When orthorhombic VFe<sub>14</sub>Ga [Cmmm, #65] is calculated with r2SCAN + spin-orbit coupling, the magnetic anisotropy energy density is 0.48 MJ/m³, the magnetocrystalline anisotropy energy is 0.038 meV per magnetic atom, the μ₀H_a is 0.59 T, the magnetic hardness parameter is 0.38 and the upper bound on (BH)_max is 690 kJ/m³.